| Compound | Space group | System | Functional | Energy change on hydrolysis to give SbH3 [eV per H₂O] |
|---|---|---|---|---|
| cubic Gd3Cu3Sb4 | I-43d, #220 | anion: Sb | r2SCAN meta-GGA | -1.16 |